When tetragonal FeIr3Ga2 (P4/mmm) is calculated with hybrid DFT (HSE06) (remark: doubtful: it includes the strain energy of another functional's geometry), the formation energy is -0.53 eV per atom. When aluminum at the silicon position (Al_Si) (site 1 of 2) in keatite (SiO2) (substituted fraction x = 1/12) is calculated with DFT (r2SCAN), the lattice constant a is 7.540 Å, the lattice constant c is 8.701 Å, the mean distance from the doped site to its 4 nearest neighbours is 1.732 Å and the change in volume per atom is -1.157 %. We ran hybrid DFT (HSE06) on a (110) film of PtSi (thickness ≈ 8 Å, Ge substituted for the outermost Si) and found that its work function is 4.73 eV. When lead at the indium position (Pb_In) in tetragonal CuInSiTe4 (I-4) (substituted fraction x = 1/5) is calculated with DFT (r2SCAN), the lattice constant a is 6.301 Å, the lattice constant c is 11.34 Å, the mean distance from the doped site to its 4 nearest neighbours is 3.023 Å and the change in volume per atom is 1.598 %. We ran DFT (r2SCAN) on the (010) surface of BaCaHgBi2 (Cmc21) (9.3 Å film) and found that its theoretical band gap is 0.29 eV. We ran DFT-PBEsol on tungsten at the hafnium position (W_Hf) in monoclinic HfTiMoSi6 (P2) (substituted fraction x = 1/4) and found that its density of states within about 0.4 eV of the Fermi level is 0.300 states/eV per atom. When the (110) surface of HfZr3CN3 (P4mm) (11.4 Å film) is calculated with BEEF-vdW, the work function is 2.75 eV. When neutral antisite sulfur on the tellurium sublattice (S_Te) (site 1 of 3) in orthorhombic Cd6STe5 (C222) (periodic cell with 24 atoms) is calculated with evGW0@r2SCAN, the theoretical widest gap near the Fermi level is 1.160 eV and the theoretical gap between filled and empty levels is 1.160 eV. When the neutral hafnium vacancy (V_Hf) (site 1 of 2) in trigonal Pb3Hf2SnO9 (P3m1) (30-atom supercell, referenced to the pure elements) is calculated with TPSS (remark: doubtful: it includes the strain energy of another functional's geometry), the formation energy is 15.74 eV. We ran rMS-RPBEl on cubic CaYAuAg (F-43m) (remark: doubtful: it includes the strain energy of another functional's geometry) and found that its formation energy is -0.57 eV per atom. We ran sX-LDA on tetragonal Ca2MgAu (P4/mmm) (remark: doubtful) and found that its density of states within about 0.2 eV of the Fermi level is 0.698 states/eV per atom. We ran vdW-DF3-opt2 on monoclinic VNiGe (P21/m) and found that its density of states within about 0.2 eV of the Fermi level is 0.591 states/eV per atom. When cubic TaOsSb (F-43m) is calculated with DFT-PBEsol, the volume is 19.5 Å³ per atom. We ran SCAN+rVV10 on a neutral Ti-on-Si antisite in TiSiO4 (P-421m) (48-atom cell) and found that its theoretical widest gap near the Fermi level is 2.056 eV and its theoretical gap between filled and empty levels is 2.056 eV. When hexagonal ordered ZrZnGa0.5Al0.5 (11-20) (P-6m2) (thickness t = 8.5 Å) is calculated with hybrid DFT (HSE06), the density of states within about 0.2 eV of the Fermi level is 0.370 states/eV per atom. We ran hybrid DFT (HSE06) on tetragonal Nb2MoCu (P4/mmm) and found that its density of states within about 0.4 eV of the Fermi level is 0.613 states/eV per atom. When rhombohedral V3Cr4 (11-20) (R3m) (thickness t = 6.1 Å) is calculated with HISS, the work function is 4.90 eV. We ran DFT-PBEsol on MgSc2B6 (P6/mmm) and found that its density of states within about 0.2 eV of the Fermi level is 0.239 states/eV per atom, its shear modulus (Hill average) is 179.6 GPa, its Young's modulus (Hill average) is 406.4 GPa, its elastic constant C11 is 487.4 GPa, its elastic constant C12 is 60.76 GPa and its elastic constant C13 is 51.35 GPa. We ran DFT-PBEsol on a (100) film of Zn2In3 (thickness ≈ 11 Å, Al substituted for the outermost In) and found that its mean distance to the nearest neighbour is 2.716 Å, its height between the outermost atoms is 8.853 Å and its distance from a replaced site to the nearest atom of the rest of the film is 2.700 Å. We ran vdW-DF on Br substituting for Te (6-fold site) in GeAs2Te4 (R-3m) (1 in 16) (remark: doubtful: it includes the strain energy of another functional's geometry) and found that its substitution energy is -0.92 eV. We ran r2SCAN+SOC on Nb substituting for V (next to 4 Al, 1 Mn and 9 V) in V4MnAl (P4/mmm) (1 in 16) and found that its substitution energy is 0.32 eV. When monoclinic ordered Ag2CdSn0.5Ge0.5S4 (Pm) is calculated with DFT (r2SCAN), the formation energy is -0.45 eV per atom. We ran PET-OMat-S (machine-learned potential) on monoclinic CrRu2 (001) (C2/m) (thickness t = 18.1 Å) and found that its surface energy is 2.88 J/m². We ran WC on orthorhombic Ca4BiTe2Br (Cccm) and found that its formation energy is -1.51 eV per atom.